Calculated properties

Q: What does DFT-LDA give for untwisted bilayer MoS2 with stacking sequence AbA-AbA (under a vertical pressure of 8 GPa, sites lettered from the bottom, anions in capitals) (remark: not checked against measurements)?
A: The energy (enthalpy) relative to AbA BcB stacking is 348.84 meV per unit cell and the interlayer spacing between the facing atomic planes is 3.085 Å.